Computed values

Within LDA, a neutral antimony-on-nickel antisite defect in tetragonal LaNiSb2 (No. 129) (32-atom cell) is found to have an electronic density of states near the Fermi level (within about 0.4 eV) of 0.563 states/eV per atom.
Sn substituting for Te in 1T-HfTe2 (P-3m1) (1 in 18) was studied in LDA, where its electronic density of states near the Fermi level (within about 0.4 eV) equals 0.371 states/eV per atom.
Within PBEsol, a neutral scandium-on-titanium antisite defect in rhombohedral Mg2ScTi3S8 (No. 166) (28-atom cell) is found to have an electronic density of states near the Fermi level (within about 0.4 eV) of 0.587 states/eV per atom.
Within r2SCAN, orthorhombic RaSr2NiO5 (No. 71) is found to have an electronic density of states near the Fermi level (within about 0.4 eV) of 0.714 states/eV per atom and a largest on-site spin moment of 0.268 μ_B.
Substitutional selenium on the arsenic site in trigonal InB2P2As (No. 156) (1 in 4) was studied in TASK, where its electronic density of states near the Fermi level (within about 0.4 eV) equals 0.155 states/eV per atom.
Within HISS, a neutral O interstitial in Hf2Se3Te (C2/m) (24-atom cell) is found to have an electronic density of states near the Fermi level (within about 0.4 eV) of 0.006 states/eV per atom.
orthorhombic BaZn5 (No. 63) was studied in BEEF-vdW, where its electronic density of states near the Fermi level (within about 0.4 eV) equals 0.429 states/eV per atom.
hexagonal Mn4AlSnC2 (No. 187) was studied in r2SCAN+rVV10 (remark: not the ground state), where its electronic density of states near the Fermi level (within about 0.4 eV) equals 0.489 states/eV per atom, its degree of spin polarisation around EF equals -36.21 % and its largest on-site spin moment equals 2.659 μ_B.
Within r2SCAN+rVV10, substitutional zinc on the copper site in hexagonal TiCu3 (No. 194) (1 in 18) is found to have an electronic density of states near the Fermi level (within about 0.4 eV) of 0.824 states/eV per atom.
Within rev-vdW-DF2, substitutional germanium on the niobium site in 2H-niobium(IV) sulfide (1 in 8) (remark: doubtful: the cells may differ in a second way, such as a distortion that only some of them made, so their differences needn't come from the stated change) is found to have an electronic density of states near the Fermi level (within about 0.4 eV) of 0.633 states/eV per atom.
Substitutional iron on the cobalt site (site 1 of 3) in monoclinic Co3NiP4 (No. 6) (1 in 12) was studied in r2SCAN+SOC, where its electronic density of states near the Fermi level (within about 0.4 eV) equals 0.495 states/eV per atom.
The neutral nitrogen interstitial in tetragonal VNi6In (No. 123) (32-atom cell) was studied in LDA, where its electronic density of states near the Fermi level (within about 0.4 eV) equals 0.737 states/eV per atom.